Calculated properties

r2SCAN+rVV10 predicts that a surface Ir atom (bonded to O and 9 Ir, and to C and Co of the adsorbate; 1.1 Å below the adsorbate-free surface's top heavy atom) beside reacted CoCp(CO)2 (split into C6H5CoO (on Ir) and CO (on Ir)) on Ir(111)-(2×2) with 0.25 ML of O in fcc sites (coverage 0.98 per nm²) (remark: other products may be lower) has an internuclear distance of the iridium-oxygen bond of 2.06 angstrom, a shortest Ir-Ir bond distance of 2.64 angstrom, a longest Ir-Ir bond distance of 2.84 angstrom, a d(Ir–C_ads) of 2.20 angstrom and a d(Ir–Co_ads) of 2.52 angstrom.